Calculated properties

LDA predicts that a neutral Pt-on-P antisite defect in PtK$_4$P$_2$ (No. 166) (28-atom supercell, elemental reference states) (remark: doubtful: it includes the strain energy of another functional's geometry) has a formation enthalpy of 2.39 eV.
r2SCAN gives Br replacing S (site 1 of 2) in Sc$_4$S$_3$ (No. 65) (1/12 substitution) an energy of substitution of 2.25 eV.
PET-OMat-S (machine-learned potential) gives HfTi$_6$CN$_6$ (No. 160) an elastic stiffness coefficient c$_{44}$ of 170.1 GPa and a Hill-averaged Poisson ratio of 0.248.
r²SCAN+SOC predicts that the (010) surface of Hf3TaNb2C6 (C2/m) (9.6 Å film) (remark: doubtful: it includes the strain energy of another functional's geometry) has a γ$_{surf}$ of 3.53 J/m^2.
N12 gives the (11$\bar{2}$0) surface plane of NiFeGe (No. 194) (8.0 Å thick layer) (remark: not the ground state) a WF of 4.48 eV.
r2SCAN predicts that a (110) slab of PdPtZrSc (thickness of about 9 Å, with substitution of the outermost Pd by Ag) has a density of states within about 0.2 eV of the Fermi energy of 0.805 states/eV per atom.
HSE06 predicts that a neutral vacancy on the Hg sublattice (site 3 of 3) in Hg$_3$Cd$_4$Te$_7$ (No. 1) (28-atom supercell) has a computed largest E$_g$ near the Fermi energy of 0.968 eV and a computed HOMO-LUMO energy gap ΔE$_{HL}$ of 0.000 eV.
HSE06 gives the (100) surface plane of Al$_2$V$_5$ (No. 12) (13.7 Å thick layer) (remark: doubtful: it includes the strain energy of another functional's geometry) a γ$_{surf}$ of 2.63 J/m^2.
r²SCAN+rVV10+SOC predicts that the (101) surface plane of PtRu$_2$Ti$_3$ (No. 123) (8.8 Å thick layer) has a WF of 3.75 eV.
HSE06 predicts that the (101) surface plane of Al$_2$BaTe$_4$ (No. 125) (13.1 Å thick layer) has a computed E$_g$ of 2.47 eV.
PBEsol predicts that Br replacing C in GaTi$_2$C MAX phase (No. 194) (1/8 substitution) has a density of states within about 0.4 eV of the Fermi energy of 0.442 states/eV per atom.
PET-OMat-S (machine-learned potential) gives Sn$_2$CaTe$_3$ (No. 71) a compression modulus of 39 GPa.
r²SCAN+rVV10 gives a two-dimensional (2D) nanosheet of Bi$_2$ScSbTe$_6$ (No. 6) (2 ML) (remark: doubtful) an electron affinity χ of 4.84 eV.
HSE06 predicts that the (11$\bar{2}$0) surface plane of ordered AlAs$_{0.5}$Sb$_{0.5}$ (No. 156) (6.3 Å thick layer) has a computed E$_g$ of 1.26 eV.
r2SCAN predicts that PuK$_2$Cl$_6$ (No. 12) (remark: doubtful: the cells may be in different spin or electronic states, so their differences needn't come from the stated change) has a maximum local spin moment of 4.332 Bohr magnetons.
vdW-DF2 predicts that the (311) surface plane of Cu$_2$O (No. 224) (5.1 Å thick layer) (remark: doubtful: it includes the strain energy of another functional's geometry) has a γ$_{surf}$ of 0.65 J/m^2.
HSE06+D3(BJ) gives PdF$_4$ (No. 64) (remark: doubtful: it includes the strain energy of another functional's geometry) a formation energy of -1.05 eV atom⁻¹.
r²SCAN+D3(BJ)-ATM gives the (001) surface of RhPt3In (Cmcm) (3.9 Å film) a density of states within about 0.2 eV of the Fermi energy of 1.092 states/eV per atom.
r2SCAN predicts that Nb$_4$TaGe$_3$ (No. 15) has a unit-cell parameter a of 11.40 Å, a lattice constant b of 10.16 Å and a c lattice constant of 5.159 Å.
r2SCAN predicts that the (010) surface plane of RuTaSi (No. 11) (3.7 Å thick layer) has a γ$_{surf}$ of 2.61 J/m^2.
r²SCAN+rVV10 gives Br replacing Se (site 4 of 4) in SnSb$_4$Se$_7$ (No. 164) (1/28 substitution) a unit-cell parameter a of 4.074 Å, a c lattice constant of 22.82 Å, a mean distance between the dopant and its 6 nearest neighbours of 3.108 Å and a change in cell volume per atom of 1.207 %.
SevenNet-l3i5 (machine-learned potential) predicts that a neutral S interstitial in MnSnIn4S8 (R3m) (28-atom cell, from the pure elements) (remark: not the ground state) has a formation enthalpy of 0.87 eV.
LDA gives a neutral Al-on-Sb antisite defect (next to 4 Ga) in ordered Ga$_{0.75}$Al$_{0.25}$As$_{0.5}$Sb$_{0.5}$ (No. 6) (32-atom supercell) a computed HOMO-LUMO energy gap ΔE$_{HL}$ of 0.000 eV.
r²SCAN+rVV10 gives the (100) surface plane of TiCaN$_2$ (No. 59) (7.2 Å thick layer) an electron affinity χ of 1.96 eV.